HSE06 gives a (0001) slab of Mo2VTi2 (space group R-3m) (4.5 Å thick film) a calculated E_gap of 0.00 eV.
WC predicts that Cu5Ni3 (space group Cmmm) has a calculated E_gap of 0.00 eV.
DD-r²SCANH gives V2CdCaO7 (space group C2) a calculated E_gap of 5.81 eV.
SOGGA predicts that a (100) slab of Mn2GdSi2 (space group I4/mmm) (7.7 Å thick film) has a calculated E_gap of 0.00 eV.
LDA predicts that ordered CdS0.5Se0.5 (space group R3m) has a calculated E_gap of 0.51 eV.
optB88-vdW gives a (10-10) film of InPdTi (thickness ≈ 8 Å, Mg substituted for the outermost In) a calculated E_gap of 0.00 eV.
HSE06 predicts that Sn5Se4 (space group P21/c) has a calculated E_gap of 0.00 eV.
PBEsol+SOC predicts that a (110) slab of full-Heusler SnNiRh2 (4.3 Å thick film) has a calculated E_gap of 0.00 eV.
r²SCAN+rVV10 predicts that hexagonal perovskite CoRbCl3 (space group P63/mmc) has a calculated E_gap of 0.72 eV.
r²SCAN predicts that a (010) slab of ZnBeS2 (space group Cm) (9.0 Å thick film) has a calculated E_gap of 3.26 eV.
HSE06 predicts that the (001) surface of SmScSi (space group I4/mmm) (7.8 Å film) has a calculated E_gap of 0.00 eV.
BLYP predicts that ZnPt3Sb2 (space group Cmcm) has a calculated E_gap of 0.00 eV.
HSE06 gives the (110) surface of Ca5PdAg4 (space group P4/mmm) (7.6 Å film) a calculated E_gap of 0.00 eV.
PBEsol gives a (100) slab of GaZnAu2La (space group I-4m2) (4.3 Å thick film) a calculated E_gap of 0.00 eV.
SOGGA gives a (11-20) slab of Sn2Si7C (space group R3m) (7.7 Å thick film) a calculated E_gap of 0.00 eV.
r²SCAN+rVV10 gives TiNiAl6 (space group C2) a calculated E_gap of 0.00 eV.